K3P (space group P63/mmc)
functional: HSEsol
ΔH_f: -0.25 eV/atom

strontium indium tantalum oxide (Sr2InTaO6) (space group I4/m)
functional: r2SCANh
ΔH_f: -2.98 eV/atom

strontium ferrate(IV) (space group C2/m)
functional: r2SCAN meta-GGA
ΔH_f: -2.20 eV/atom

AsTe (space group C2/m)
functional: vdW-DF-cx
ΔH_f: 0.07 eV/atom

NaInTe2 (space group I4/mcm)
functional: r2SCAN+rVV10
ΔH_f: -0.73 eV/atom

lithium antimonate (space group Fddd)
functional: HSE06 hybrid DFT
ΔH_f: -1.66 eV/atom

LiAgIn2Po4 (space group Pc)
functional: r2SCAN+rVV10
ΔH_f: -0.33 eV/atom

intermetallic NaMgBi (space group P4/nmm)
functional: r2SCAN meta-GGA
ΔH_f: -0.54 eV/atom

Pb2ZnTeO6 (space group C2/m)
functional: r2SCAN meta-GGA
ΔH_f: -1.30 eV/atom

intermetallic CeY2Pt3 (space group Cmcm)
functional: r2SCAN meta-GGA
ΔH_f: -1.29 eV/atom

BiMnO(AsO4) (space group P-1)
functional: r2SCAN+U
ΔH_f: -1.69 eV/atom

γ-magnesium silver antimonide
functional: r2SCAN meta-GGA
ΔH_f: -0.09 eV/atom